DFT results

Crystal & Space group & System & Theory & Remark & Result \\
\hline
orthorhombic intermetallic Pt$_{5}$Ga$_{3}$ & Pbam, no. 55 & - & r2SCAN+SOC & - & theoretical band gap 0.00 eV \\
BaIrSn & P4/nmm & - & PET-MAD-S 1.6 (machine-learned potential) & - & bulk modulus 35 GPa \\
rhombohedral intermetallic Sc$_{4}$Co$_{2}$Cu & R-3m, no. 166 & - & HSE06 & doubtful: it includes the strain energy of another functional's geometry & formation energy -0.10 eV/atom \\
L12 NbAl$_{3}$ & - & - & MACE-MPA-0 (machine-learned potential) & - & shear modulus (Hill average) 33.94 GPa; Young's modulus (Hill average) 92.60 GPa; elastic constant C11 134.4 GPa; elastic constant C12 103.1 GPa; elastic constant C44 56.62 GPa; Poisson's ratio (Hill average) 0.364 \\
triclinic C$_{18}$H$_{10}$Cl$_{2}$ & P-1, no. 2 & - & HSE06+D3(BJ) & doubtful & electron effective mass 4.08 m_e \\
hexagonal intermetallic Ni$_{3}$In$_{2}$Bi & P6/mmm, no. 191 & +0.75% biaxial strain in the (0001) plane & r2SCAN & - & lattice constant a 5.347 Å; lattice constant c 4.327 Å; density 9.529 g/cm³; mean distance to the nearest neighbour 2.660 Å; shortest distance from Bi to its first shell of neighbours 2.673 Å; longest distance from Bi to its first shell of neighbours 2.673 Å \\
rhombohedral CdAlAsTe & R3m, no. 160 & on the lattice of CdAlSbTe & SevenNet-l3i5 (machine-learned potential) & - & shear modulus (Hill average) 16.69 GPa; Young's modulus (Hill average) 40.34 GPa; elastic constant C11 46.56 GPa; elastic constant C12 12.74 GPa; elastic constant C13 8.37 GPa; elastic constant C33 55.81 GPa \\
cubic intermetallic ZrGa$_{12}$ & Fm-3m, no. 225 & - & SevenNet-0 (machine-learned potential) & - & volume 22.9 Å³/atom \\
tetragonal copper calcium gallium telluride (CuCa$_{2}$GaTe$_{4}$) & I-42m, no. 121 & - & PBEsol & - & electron effective mass 0.16 m_e \\
KReBr6 & R-3 & -3% biaxial strain in the (0001) plane & LDA & - & density of states within about 0.2 eV of the Fermi level 0.605 states/eV per atom; spin polarisation near the Fermi level 95.47 %; largest spin moment on one atom 1.425 μB \\
hexagonal tin carbide (SnC) & P6$_{3}$/mmc, no. 194 & - & HSE06 & - & theoretical band gap 0.58 eV \\
tetragonal intermetallic CoPd$_{4}$Ni$_{2}$Cu & P4mm, no. 99 & - & PBEsol & - & lattice constant a 2.671 Å; lattice constant c 14.28 Å; density 10.84 g/cm³; mean distance to the nearest neighbour 2.589 Å \\
rhombohedral Zn$_{2}$SSe & R3m, no. 160 & at 4.5 GPa & PBEsol+D3 & - & electron effective mass 0.14 m_e \\
tetragonal LiAsO$_{2}$ & P4/nmm, no. 129 & - & DD-RSH-CAM & - & theoretical band gap 1.85 eV \\
rhombohedral VBO$_{3}$ & R-3, no. 148 & - & TPSS & not the ground state & largest spin moment on one atom 1.762 μB \\
orthorhombic cesium gold mercury selenide (CsAuHgSe$_{2}$) & Cmme, no. 67 & - & evGW@r2SCAN & - & theoretical smallest direct gap 2.909 eV \\